Calculated properties

m-ZrO2, vacancy–Nb complex (VO–NbZr), charge 0, spin 1/2, on the O site with 4 Zr at a mean 2.21 Å, about C1 symmetry, nucleus: Zr with 7 O at 2.05 to 2.27 Å, 3.57 Å from the atom with the most spin
functional: HSE06 hybrid DFT
remark: not checked against measurements
⁹¹Zr nuclear quadrupole coupling constant (NQCC): -22.5 MHz
asymmetry of the EFG tensor: 0.64

amorphous In-Ga-Zn oxide (In:Ga:Zn = 1:3:2), O atom (bonded to 2 Ga and 1 Zn; to 3 Ga and 1 Zn without the defect; 2.42 Å from the defect) at an O vacancy (charge +2; the missing O was bonded to 3 Ga and 1 Zn; nearest metals Ga at 2.1 Å, Ga at 2.3 Å, Ga at 2.3 Å, Zn at 2.4 Å and Ga at 3.0 Å)
functional: r2SCAN meta-GGA
remark: not checked against measurements; a learned potential made the glass; without the cell's charged background, about 0.2 eV higher per unit of positive charge; with the core hole its sign may differ
O 1s XPS binding energy shift (initial-state approximation) referenced to the mean of all O sites in the defect-free film: 0.27 eV
initial-state O 1s core-level binding energy shift relative to the same atom in the defect-free structure: 0.32 eV

amorphous gallium zinc oxide with an atomic Ga:Zn ratio of 1:1, Ga atom (bonded to 4 O; 3.83 Å from the defect) at an O vacancy holding one H (charge -1; as H on metal; the missing O was bonded to 1 Ga and 3 Zn; nearest metals Zn at 1.7 Å, Ga at 1.7 Å, Zn at 1.8 Å, Zn at 2.1 Å and Zn at 3.7 Å)
functional: r2SCAN meta-GGA
remark: not checked against measurements; a learned potential made the glass; it may ionize in a larger cell; metals trap two of the electrons; without the cell's charged background, about 0.2 eV higher per unit of positive charge; with the core hole its sign may differ
Ga 1s XPS binding energy shift (initial-state approximation) referenced to the mean of all Ga sites in the defect-free film: -0.09 eV
initial-state Ga 1s core-level binding energy shift relative to the same atom in the defect-free structure: -0.06 eV

the intermediate in the aqueous cleavage of the Hf-O bond of Hf(OH)F2-OHf(OH)3 (a cluster model of HfO2) by HF, 3 further explicit waters, etchant at 1 mol/L, a path on which the metal first binds the new group; at this point: with the bond whole and a new group other than water on the metal
functional: ωB97M-V/SMD//B3LYP-D4
WBI of the Hf–O bond to the leaving group: 0.48
intrinsic atomic orbital (IAO) charge on the Hf center: 1.85 e
net atomic charge of the leaving O from IAO population analysis: -0.82 e

NHNH* on Ir(100)
functional: detailed balance with unit sticking on r2SCAN+rVV10//rev-vdW-DF2
remark: the same calculation in rev-vdW-DF2 missed its lab check on binding energies
common logarithm of the desorption rate coefficient k_des in s⁻¹ at 200 °C: -19.6
common logarithm of the desorption rate coefficient k_des in s⁻¹ at 300 °C: -13.0
common logarithm of the desorption rate coefficient k_des in s⁻¹ at 400 °C: -8.5

alpha-quartz SiO2, Na–Sn complex (Na_i–Sn_Si), charge 0, spin 1/2, about C1 symmetry, nucleus: O with 1 Si at 1.59 Å, 1 Sn at 2.03 Å and 1 Na at 2.19 Å, 2.03 Å from the atom with the most spin
functional: HSE06 hybrid DFT
atomic p spin population ρ_p (PAW sphere): 0.019 electrons

Co in Fm-3m, shear plane (111), shear direction [1-10], remaining stresses zero
functional: DFT (PBEsol)
interatomic distance of the Co-Co neighbours stretched most by the load at 0% strain in shear: 2.452 Å
interatomic distance of the Co-Co neighbours stretched most by the load at 1.4% strain in shear: 2.465 Å
interatomic distance of the Co-Co neighbours stretched most by the load at 3.5% strain in shear: 2.486 Å
interatomic distance of the Co-Co neighbours stretched most by the load at 7% strain in shear: 2.525 Å
interatomic distance of the Co-Co neighbours stretched most by the load at 10.5% strain in shear: 2.567 Å
interatomic distance of the Co-Co neighbours stretched most by the load at 12.2% strain in shear: 2.590 Å

sinoite (Si2N2O), substitutional Bi on the Si site (BiSi), total magnetization (μB): 1 for q = -2, 0 for q = -3, metastable minimum for q = -2
functional: HSE06 hybrid DFT
remark: it has rearranged away from the named sites; one charge is never the lowest (negative U); the same atoms are lower as another defect; one vibration describes it poorly; such barriers missed their lab check, and real ones can be far lower
classical e⁻ capture barrier (CCD curve crossing, q_initial = -2): 0.34 eV
E_b (Marcus), electron capture, q = -2: 0.00 eV
ΔE_b for h⁺ capture (Marcus), initial charge state -3: 2.30 eV

wurtzite ZnO in P63mc, Si on Zn's site next to interstitial H, net spin 1 μB at charge +2 and 0 μB at charge +1
functional: HISS + one-dimensional multiphonon theory with HSE06 coupling
remark: one charge is never the lowest (negative U); the pair isn't bound at some charges; near or past the s-wave limit, so it only shows fast capture; such values missed their lab check badly, and real capture can be far faster
σ_n (direct multiphonon, 300 K, q = +2): 4.7e-12 cm²

loss of one Br atom from adsorbed MoBr4 to the Mo(110) surface, leaving MoBr3* and Br*, at a CO precoverage of 10.7 per nm², surface cell area 1.12 nm²
functional: harmonic transition-state theory on rev-vdW-DF2
remark: this method missed its lab check on clean surfaces' barriers; it may split as it lands; a ligand has nearly left the adsorbed molecule; may be too fast, as any rise to the separated fragments isn't counted
log₁₀ of the forward rate constant k_f (s⁻¹) at 200 °C: 8.8
log₁₀ of the forward rate constant k_f (s⁻¹) at 300 °C: 9.4
log₁₀ of the forward rate constant k_f (s⁻¹) at 400 °C: 9.9

amorphous In-Ga-Zn-O (In:Ga:Zn = 2:1:3), Zn atom (bonded to 5 O; 3.17 Å from the defect) at two interstitial H from a split H2 (charge 0; as one H on metal and a hydroxyl; the metals nearest to either H are Zn at 1.7 Å, Zn at 1.8 Å, Zn at 2.2 Å, In at 2.6 Å and In at 2.8 Å)
functional: LAK on r2SCAN geometries
remark: such values missed their lab check; a learned potential made the glass
QCC C_Q for Zn-67: -21.4 MHz

OH-covered monoclinic HfO2(-111) (2.3 terminal OH nm⁻², 2.3 bridging OH nm⁻²), band of the Hf-O stretch of OH bonded to two Hf (mixed with the bend of OH bonded to two Hf; 2 modes per cell) at the reacting site after the step O-H* + TaCl5 → O-TaCl4* + HCl, cell area 1.3 nm²
functional: rev-vdW-DF2
remark: the product may have lower forms
average length of the bonds undergoing the stretching vibration: 2.103 Å

anatase (TiO2), substitutional Co on the Ti site (CoTi), total magnetization (μB): 1 for q = 0, 2 for q = -1, metastable minimum for q = -1
functional: r2SCAN meta-GGA
remark: the same atoms are lower as another defect; a lower electronic state was found; this method missed its lab check
trap level E_t − E_v (0/1-): 1.37 eV
trap depth E_c − E_t (0/1-): 1.16 eV

zinc-blende GaP in F-43m, Cd on Ga's site next to a vacancy of P, charge 0, atom: Ga with 3 P at 2.36 to 2.37 Å and 1 Cd at 3.12 Å, 2.3 Å from the defect
functional: r2SCAN meta-GGA
Ga Bader charge q (ground state): 0.61 e
defect-induced change in the Bader charge on gallium: -0.19 e

amorphous gallium zinc oxide with an atomic Ga:Zn ratio of 1:5, Zn atom (neighbours O at 1.91, 1.98, 2.01 and 2.10 Å; nearest metal Zn at 2.71 Å; 2.88 Å from the defect) at interstitial H (charge +1; as a hydroxyl; nearest metals Zn at 2.4 Å, Zn at 2.5 Å, Zn at 2.5 Å, Zn at 2.6 Å and Zn at 2.8 Å)
functional: LAK on r2SCAN geometries
remark: such values missed their lab check; a learned potential made the glass; includes a lasting rearrangement of the glass
QCC C_Q for Zn-67: -23.7 MHz
asymmetry η_Q of the quadrupole coupling tensor: 0.48

the reaction Ti(CH3)Cl3* → TiCl3* + CH3* on Al-terminated γ-TiAl(110) precovered with 3.7 CH3CH(CH2)CH3 per nm², 1.37 nm² cell
functional: r2SCAN+rVV10//rev-vdW-DF2
remark: the same calculation in rev-vdW-DF2 missed its lab check on clean surfaces' barriers; the saddle has no imaginary mode on a rigid slab; the layer rearranges into a higher form than its reference, and a lower one may exist; may include a further rebuilding of the surface; the slab's lower magnetic state isn't used
transition-state energy relative to that on the clean surface, both referenced to the gas phase: 1.90 eV

amorphous In-Ga-Zn-O (In:Ga:Zn = 4:1:1), In atom (bonded to 6 O; 2.90 Å from the defect) at an O vacancy with one H 3.5 Å away (charge -1; as H on metal; the missing O was bonded to 2 In and 1 Ga; the metals nearest to the vacant site are In at 1.7 Å, In at 1.8 Å, In at 2.1 Å, In at 3.0 Å and In at 3.6 Å)
functional: LAK on r2SCAN geometries
remark: such values missed their lab check, which had only other elements; a learned potential made the glass; it may ionize in a larger cell; metals trap two of the electrons, and in HSE06 such forms are almost never as stable as charge +1; the sign means little, as η is near 1
¹¹⁵In C_Q: 136 MHz

the reaction RuH(PF3)* → Ru(PF3)* + H* on Al/Ru-terminated RuAl(110)
functional: RPBE//rev-vdW-DF2
remark: a ligand is bound by another atom than usual; the barrier may be far too high, as the path may not begin at the reactant's lowest pose
activation barrier relative to the adsorbed reactant: 0.44 eV

amorphous In-Ga-Zn oxide (In:Ga:Zn = 2:1:2), O atom (neighbours Zn at 2.01 Å (which has 4 O), In at 2.03 Å (4 O), In at 2.10 Å (5 O)), defect-free, quenched sample 6, 1 eV broadening, energy scale calibrated to ZnO's measured peak
functional: LAK with a full core hole on r2SCAN geometries
remark: not checked against measurements; a learned potential made the glass
O K-edge XAS peak cross-section (1st of 4 peaks): 0.89 Mb
peak absorption cross section at the oxygen K edge (2nd peak out of 4): 0.78 Mb
O K-edge NEXAFS cross section at the 3rd of 4 maxima: 0.41 Mb
O K-edge absorption cross section at the 4th of 4 peaks: 0.47 Mb

an extra Ti atom in amorphous SiOₓ with x = 1.5, charge +3, Fermi level at mid-gap, mean over cells' lowest sites
functional: DD-PBE0 on r2SCAN geometries
remark: not checked against measurements; the glass is a bond-switching model; the glass settled further in some cells
solution energy referenced to the isolated Ti atom: 1.29 eV

individual Ta atom on the (111) surface of Au
functional: RPBE
remark: the same calculation in r2SCAN+rVV10 missed its lab check on barriers; the adatom is metastable, as it's lower once it enters or rearranges the surface
minimum activation energy for surface diffusion by hopping: 0.036 eV
activation barrier for atomic exchange between the adatom and the surface layer: 0.027 eV

Mg3CdTe4 in P-43m, I on Te's site, an ordered alloy
functional: G0W0 from r2SCAN + r2SCAN+rVV10 relaxation energies
remark: spin-orbit coupling matters here, and is left out; the host's gap may be too narrow; not converged with the cell's size; not checked against measurements
trap level E_t − E_v (1+/1-): 2.94 eV

gaseous Ni(OAc)2, name: bis(acetato)nickel
functional: G0W0@ωB97X-D3(BJ)//ωB97X-D3(BJ)
remark: not checked against measurements; a ground state's spin is unsure
binding energy of occupied level 13, counted from the highest, with levels of like energy grouped: 13.3 eV
binding energy of occupied level 14, counted from the highest, with levels of like energy grouped: 13.5 eV
binding energy of occupied level 15, counted from the highest, with levels of like energy grouped: 14.0 eV
binding energy of occupied level 16, counted from the highest, with levels of like energy grouped: 14.1 eV
binding energy of occupied level 17, counted from the highest, with levels of like energy grouped: 14.3 eV
binding energy of occupied level 18, counted from the highest, with levels of like energy grouped: 14.5 eV

elementary step Ti(CH3)Cl3* → TiCl3* + CH3* on the Si-terminated C54-TiSi2(111) slab bearing 10.3 Cl per nm², surface cell area 1.36 nm²
functional: harmonic transition-state theory on optB88-vdW//rev-vdW-DF2
remark: the same calculation in rev-vdW-DF2 missed its lab check on clean surfaces' barriers; the surface itself rearranges; the layer rearranges into a lower form than its reference; it may split as it lands; the layer has a lower arrangement that the search missed; counts from the reactant's rearranged layer; may include a further rebuilding of the surface; may be too fast, as any rise to the separated fragments isn't counted
log₁₀ of the forward rate constant k_f (s⁻¹) at 200 °C: -0.2
log₁₀ of the forward rate constant k_f (s⁻¹) at 300 °C: 1.9
log₁₀ of the forward rate constant k_f (s⁻¹) at 400 °C: 3.4

bilayer of PtSSe (S-Pt-Se from the bottom) on PtSSe (Se-Pt-S from the bottom) sliding from AcB CbA to AcB AcB stacking, stacking notation starts at the bottom, capitals mark anions
functional: optB86b-vdW
remark: not checked against measurements
lattice constant set equal to that of the freestanding monolayer: 3.625 Å

A-La2O3, substitutional Cu on the La site (CuLa), charge -1, spin 1/2, about Cs symmetry, nucleus: Cu with 4 O at 1.93 to 2.12 Å and 2 La at 3.20 Å, part of the defect and with the most spin
functional: PBEsol on HSE06 geometries
atomic spin population (Voronoi partitioning): 0.521 electrons

tungsten thermal ALD on W(110), precursor W(CH3)6, second reactant HI, third reactant H2, doses: 10 Pa for 2 s then 100 Pa for 10 s then 100 Pa for 10 s, with 5 s purges
functional: a mean-field microkinetic model on r2SCAN+rVV10//rev-vdW-DF2 (worse than guessing on published processes)
remark: this model missed its lab check; the model has no sink for the precursor's carbon, so any that stays limits growth; saturation is unsure, as dense layers rebuild the surface; no growth of W, with solid C favoured; that may be false, as this functional puts deposition too far uphill
net W GPC at 100 °C: 0.00 atoms/nm²
net W GPC at 200 °C: 0.013 atoms/nm²
net W GPC at 300 °C: 0.018 atoms/nm²

amorphous In-Ga-Zn oxide (In:Ga:Zn = 3:2:1), O atom (bonded to 3 In and 1 Zn at 2.02 to 2.26 Å), defect-free, quenched sample 7
functional: r2SCAN with semicore states
remark: such values missed their lab check; a learned potential made the glass
NQCC C_Q for ¹⁷O: 2.69 MHz

diamond (C), O–B complex (OC–BC), charge 0, spin 1/2, about Cs symmetry, nucleus: C with 4 C at 1.53 to 1.55 Å, 2.32 Å from the atom with the most spin, mean of 2 alike
functional: PBEsol on HSE06 geometries
¹³C isotropic hyperfine parameter a_iso: 38.7 MHz
¹³C anisotropic hyperfine parameter b (A∥ = a + 2b): 4.45 MHz
atomic spin population (Voronoi partitioning): 0.039 electrons

Si cluster model SiH(SiH3)2-H undergoing Si-H oxidation by H2O2 in water, 3 additional explicit water molecules, 1 M etchant, single-step oxidation, alternative to the lowest pathway found
functional: LC-ωPBE-D3(BJ)/SMD//B3LYP-D4
remark: this method missed its lab check
largest free energy barrier at 25 °C measured from the reactants or any preceding minimum: 174.2 kJ mol⁻¹

chlorine interstitial in melt-quenched amorphous InGaZnO4 (270 K/ps), mean of the values at the individual sites
functional: HISS + transition-state theory with r2SCAN prefactors
remark: a learned potential made the glass; not checked against measurements; a lower hop is often missed; one hop doesn't show how mobile it is
log10 k_hop for Cl relocating by its lowest-barrier hop, k in s⁻¹, q = -1, 100 °C: -1.7
log10 k_hop for Cl relocating by its lowest-barrier hop, k in s⁻¹, q = -1, 250 °C: 2.3
log10 k_hop for Cl relocating by its lowest-barrier hop, k in s⁻¹, q = -1, 400 °C: 4.6

reaction AlH3(N(CH3)3)* → AlH2(N(CH3)3)* + H* on Al/Ir-terminated IrAl(110) precovered with 2.9 CH2CHCH2 per nm², surface cell area 1.02 nm²
functional: r2SCAN+rVV10//rev-vdW-DF2
remark: the same calculation in rev-vdW-DF2 missed its lab check on clean surfaces' barriers; a bond is so stretched that an adsorbate may be little more than its pieces; only an estimate, as no saddle converged
activation barrier relative to the adsorbed reactant: 0.46 eV